Simulation summary

Compound; Symmetry; System; Method; Remark; Result
an O vacancy near the interface of orthorhombic Hf0.5Zr0.5O2(100) on amorphous Al2O3; -; 5.8 Å into the orthorhombic Hf0.5Zr0.5O2 from interface 2, at a site bonded to 2 Hf + 1 Zr; DFT (r2SCAN); "one site in one model; the same calculation in HSE06 missed its lab check"; "transition level above valence band of orthorhombic Hf0.5Zr0.5O2 (+2/+1) 2.94 eV; transition level above valence band of orthorhombic Hf0.5Zr0.5O2 (+1/0) 3.38 eV"
wurtzite BeO; P63mc; Sb migration by the interstitial mechanism, path: the lowest for long-range travel within one plane, charge -1; hybrid DFT (HSE06); "a rival form or path lies close; not checked against measurements"; "lowest principal value of the saddle's elastic dipole less the ground state's orientation average (positive if it expands the crystal) -12.3 eV; middle principal value of the saddle's elastic dipole less the ground state's orientation average (positive if it expands the crystal) -4.7 eV; highest principal value of the saddle's elastic dipole less the ground state's orientation average (positive if it expands the crystal) 24.3 eV"
decomposition of SiH2Cl2* to SiH2Cl* + Cl* over Co/Si-terminated CoSi(100) in the presence of coadsorbed CO (3.4 nm⁻²); -; 1.17 nm² cell; r2SCAN+rVV10//rev-vdW-DF2; "not checked against measurements; the slab's lower magnetic state isn't used"; reaction energy (each species adsorbed separately) -0.36 eV
Al8SbAs7; F-43m; point defect B_{As}, an ordered alloy, on the 4b site with 4 Al neighbours at a mean 2.48 Å, with the pure elements as reservoirs; rev-vdW-DF2 with HSE06 band edges; not checked against measurements; "formation energy with Fermi level in mid gap 2.87 eV; most stable charge with Fermi level in mid gap -2 e"
hydroxylated bixbyite In2O3(111), with 3.4 bridging OH per nm²; -; "F atom (in C5HF6O2; bonded to C; one of 6 alike) of reacted hexafluoroacetylacetone (enol) (split into C5HF6O2 (on In) and H (on O)), coverage 0.56 per nm²"; PBEsol ΔSCF on r2SCAN+rVV10 geometries; "its lab check passed, but had no case like this; other products may be lower"; core-level F 1s binding energy (from the vacuum level of the adsorbate-free surface, calibrated to one measured line) 692.44 eV
α-quartz SiO2; P3221; Al on Si's site next to N on O's site, in its lowest form at each charge; DD-r2SCAN; "the supercell may bias an open shell's anisotropy; not checked against measurements"; "slope of the formation energy with tensile biaxial strain in the (001) plane (charge 0) -66 meV/%; slope of the formation energy with tensile strain under uniaxial stress along [100] (charge 0, minimum over orientations) -54 meV/%; slope of the formation energy with tensile strain under uniaxial stress along [100] (charge 0, maximum over orientations) 4 meV/%"
a bilayer of GaSe-type Ga2SSe (S-Ga-Ga-Se from the bottom) on HfS2 in AbC BccB stacking; -; sites lettered from the bottom, anions in capitals, strained to a common lattice; optB86b-vdW; not checked against measurements; "valence band maximum relative to the vacuum above -6.003 eV; conduction band minimum relative to the vacuum above -5.008 eV"
gas-phase reaction Hf(CH3O)(MeCp)2(CH3) + HOSiH2OSiH2OH → Hf(OSiH2OSiH2OH)(CH3O)(MeCp)(CH3) + MeCpH; -; "second reactant: a molecular model of a pair of neighbouring silanols; surface modeled: silica; MeCpH: 1-methylcyclopentadiene"; ωB97X-D3(BJ); -; H-O Mayer bond order (longer reacting bond in the second reactant) 0.93
H-terminated Si(110) (apart from the reaction site); -; "band of the rock of SiH3 bonded to Ge (mixed with the rock of SiH3 bonded to Si; 2 modes per cell) at the reacting site after the step Si2H6(g) → SiH3* + SiH3* (at two bonded surface atoms (bare Si and bare Ge)), 1.3 nm² cell"; rev-vdW-DF2; the product may have lower forms; harmonic wavenumber (intensity-weighted mean) 491 cm-1
Bi_4 on clean Ge(100)-p(2×2) with buckled dimers; -; lowest form found, unreacted with the surface; rev-vdW-DF2; the same calculation in r2SCAN+rVV10 missed its lab check; "binding energy per atom against free atoms (positive if bound) 3.05 eV; energy to split into adsorbed clusters of 2 and 2 atoms 0.12 eV"
the reaction Rh(acac)(cod)* → Rh(cyclo[CH2CH2CHCHCH2CHCHCH])(acac)* + H* on Rh(100); -; acac: acetylacetonate, cod: 1,5-cyclooctadiene; RPBE//rev-vdW-DF2; this method puts whole depositions too far uphill; reaction energy (each species adsorbed separately) 0.14 eV
initially bare GaN(10-10), after adsorbing 1.0 HBr per nm²; -; 0.99 nm² cell; HSE06//r2SCAN+rVV10; -; shift of the vacuum level from the unmodified surface (against the potential deep in the slab) 0.49 eV
amorphous In-Ga oxide (In:Ga = 2:1); -; "O atom (bonded to 4 In; 2.56 Å from the defect) at interstitial H (charge +1; as a hydroxyl; nearest metals In at 2.5 Å, In at 2.7 Å, In at 2.7 Å, In at 2.8 Å and In at 2.9 Å)"; DFT (r2SCAN); "not checked against measurements; a learned potential made the glass; without the cell's charged background, about 0.2 eV higher per unit of positive charge; with the core hole its sign may differ"; "initial-state O 1s binding-energy shift (relative to its element's mean in the defect-free film) 0.48 eV; initial-state O 1s binding-energy shift (relative to the same atom without the defect) 0.27 eV"
corundum (Al2O3); -; Mg_{Al}–Zn_{Al}, charge +1, spin 3/2, about C1 symmetry, nucleus: O with 3 Al at 1.88 to 2.05 Å, 6.18 Å from the atom with the most spin; r2SCAN on HSE06 geometries; in a test radical the isotropic part was over 25% off the all-electron value; "isotropic ¹⁷O hyperfine coupling a -23.4 MHz; axial ¹⁷O hyperfine coupling b (A∥ = a + 2b) -29.6 MHz"
P42/nmc-phase HfO2 whose cation sites are 6.25% Y and whose anion sites are 3.12% H; -; stress-free, one quasi-random Hf30Y2O62H2 cell; DFT (LDA); the same calculation in r2SCAN+rVV10 missed its lab check; energy relative to the polar Pca21 phase 49.9 meV per formula unit
amorphous indium zinc oxide with an atomic In:Zn ratio of 2:1; -; "O atom (of a hydroxyl; neighbours In at 2.19 Å (which has 6 O), In at 2.23 Å (5 O), In at 2.23 Å (5 O); H at 0.986 Å; 0.99 Å from the defect) at interstitial H (charge +1; as a hydroxyl; nearest metals Zn at 2.3 Å, In at 2.6 Å, In at 2.7 Å, In at 2.7 Å and In at 2.8 Å), 1 eV broadening, energy scale calibrated to ZnO's measured peak"; r2SCAN with half a core hole; "such values missed their lab check; a learned potential made the glass; the structure isn't a minimum in HSE06"; "onset of the O K-edge absorption (where the cross-section reaches 0.25 Mb) 533.38 eV; centroid of the O K-edge absorption (over 528 to 548 eV) 540.24 eV; peak energy of the O K-edge absorption (1st of 3 peaks) 534.8 eV; peak energy of the O K-edge absorption (2nd of 3 peaks) 540.2 eV; peak energy of the O K-edge absorption (3rd of 3 peaks) 546.7 eV"
In-Ga-Zn oxide (amorphous, 3:1:1 metal atomic ratio); -; "In atom (bonded to 5 O; 3.13 Å from the defect) at interstitial H (charge +1; as a hydroxyl; nearest metals Zn at 2.3 Å, Zn at 2.5 Å, In at 2.6 Å, In at 2.8 Å and In at 2.8 Å)"; DFT (r2SCAN); "such values missed their lab check, which had only other elements; a learned potential made the glass; includes a lasting rearrangement of the glass"; "quadrupole coupling C_Q of ¹¹⁵In 282 MHz; field-gradient asymmetry η 0.84"
WC; P-6m2; V_W–S complex, S next to 2 C, including the vacancy's formation, S taken from H2S with release of H2, removed W referred to the pure element; PBEsol on rescaled r2SCAN geometries; not checked against measurements; "solution energy (without zero-point energy) 6.75 eV; solution energy (with zero-point energy from r2SCAN) 6.67 eV"
fourth intermediate in the aqueous cleavage of the Si-N bond of SiF3-N(SiH3)2 (a cluster model of silicon nitride) by HF; -; "6 further explicit waters, etchant at 1 mol/L, associative path; at this point: adduct"; B3LYP-D4/C-PCM; -; "Si-N distance (bond to the leaving group) 2.015 Å; Si-O distance (new bond) 1.751 Å; angle between the new bond and the bond to the leaving group 88 degrees"
stack of α-In2Se3-type Ga2Se3 (fourfold side down), α-In2Se3-type Ga2Se3 (fourfold side down) and α-In2Se3-type Ga2Se3 (fourfold side up) (bottom to top) in AbBcA BcCaB CbAaC stacking; -; sites lettered from the bottom, anions in capitals; rev-vdW-DF2; "not checked against measurements; rough, as the gap is nearly or fully closed; sensitive to the choice of valence shells"; interlayer binding energy (per interface) 17.40 meV/Å²
reaction Ni(CH2CHCH2)(Cp)* → Ni(Cp)* + CH2CHCH2* on Ni-terminated δ-Ni2Si(100) (axes b < a < c) precovered with 13.4 Si per nm²; -; 1.05 nm² cell; r2SCAN+rVV10//rev-vdW-DF2; "the same calculation in rev-vdW-DF2 missed its lab check on clean surfaces' barriers; the surface itself rearranges; the top lies below the separated reactants or products"; "activation barrier from the adsorbed reactant -0.16 eV; energy of the transition state relative to the gas-phase reactant -2.75 eV"
polar orthorhombic (Pca21) HfO2 with Ba on 6.25% of the cation sites and compensating vacancies on 3.12% of the O sites; -; clamped to the polar phase's (001) plane at -2% biaxial strain, in its own lowest orientation, one quasi-random Hf30Ba2O62 cell; DFT (PBEsol); not checked against measurements; "shortest edge of the pseudocubic cell 4.916 Å; middle edge of the pseudocubic cell 5.168 Å; longest edge of the pseudocubic cell 5.293 Å"
vapor-phase conversion of HfH2I2 and SiH4 into HfH3I and SiH3I by exchange of ligands; -; -; PW6B95-D3(BJ)//ωB97X-D3(BJ); not checked against measurements; reaction enthalpy at 298 K 129.2 kJ/mol
decomposition of surface-bound CH3C(N)NCH2O to surface-bound CH3C(N)NCH2 and oxygen adatom on Cu(111); -; -; rev-vdW-DF2; this method missed its lab check; activation barrier from the adsorbed reactant 0.65 eV
monolayer HfSe2 supported by a polar CuBiP2Se6 monolayer; -; √3×√3 on 1×1 cells, rotated by 30°, the polar layer strained to fit, the polar layer's dipole away from HfSe2, which lies on its side without the Cu; HSE06 on r2SCAN+rVV10 geometries; not checked against measurements; theoretical band gap 1.30 eV
amorphous In-Ga-Zn oxide (In:Ga:Zn = 3:2:1); -; "Ga atom (neighbours O at 1.84, 1.85 and 1.89 Å; H at 1.53 Å; nearest metal In at 3.00 Å; 1.53 Å from the defect) at interstitial H (charge -1; as H on metal; nearest metals Ga at 1.5 Å, In at 2.3 Å, Ga at 3.4 Å, Ga at 3.7 Å and Zn at 3.8 Å)"; HSE06 on r2SCAN geometries; "such values missed their lab check; a learned potential made the glass; usually not the lowest form at this charge; includes a lasting rearrangement of the glass"; "quadrupole coupling C_Q of ⁷¹Ga -30.7 MHz; field-gradient asymmetry η 0.13"
Ga-for-Ta substitution in amorphous TaC; -; mean over sites; DFT (r2SCAN); "not checked against measurements; a learned potential made the glass; some hops differ from the host atom's; some hops don't start from their lowest state; sites were chosen for an easy hop of the host's atom"; binding energy to a neighbouring Ta vacancy (positive if they attract) 0.71 eV
HfO2; P42/nmc; point defect Sc_{Hf}, in the growth that favours it most, with chemical potentials relative to the elements of -8.04 eV for Sc and -9.07 eV for Hf; r2SCAN with HSE06 band edges; not checked against measurements; formation energy with Fermi level at valence band top (charge +1) -0.06 eV
vitreous GeSe2; -; reaction Ge-Se + H2S → Ge-SH + H-Se of one molecule with one Ge-Se bond, at one 2.36 Å bond picked as typical, with the attacked Ge bonded to 4 Se, and the leaving Se to 2 Ge at an angle of 102° to the bond, at the transition state; r2SCAN+rVV10; a learned potential made the glass; "Bader charge of the attacked Ge 1.05 e; Bader charge of the leaving Se -0.55 e; Bader charge of the molecule's S -0.23 e; Bader charge of the transferred H 0.16 e"
Ti; P63/mmc; Ni_Ti at the unstable stacking fault along the 1/3[-12-10] slip path on (10-10); DFT (r2SCAN); this method probably overstates the magnetism; "distance from Ni to its nearest atom (on the site nearest the fault plane) 2.417 Å; distance from Ni to its nearest atom (far from the fault) 2.766 Å"
amorphous Al2O3 film on amorphous In3GaZn2O8; -; "Al atom (bonded to 4 O at 1.73 to 1.85 Å; 2.1 Å from the defect's centre; 5.1 Å into the amorphous Al2O3 from the interface) at an O vacancy (charge +2; 5.2 Å into the amorphous Al2O3 from the interface) in a stack"; PBEsol ΔSCF on HSE06 geometries; "atoms' shifts narrowly missed their lab check; one small model of the interface; includes a wider rearrangement of the stack; the frozen core made Al's shifts 12% off in test molecules"; final-state (screening) part of the Al 2p shift (relative to the same atom without the defect) 0.05 eV
fourth transition state in the aqueous cleavage of the Si-C bond of SiF3-C(SiH3)3 (a cluster model of SiC or SiCO) by F⁻; -; "3 further explicit waters, etchant at 1 mol/L, associative path; at this point: 3 H transfers"; B3LYP-D4/C-PCM; -; "Si-C distance (bond to the leaving group) 5.716 Å; magnitude of the imaginary frequency 490 cm-1"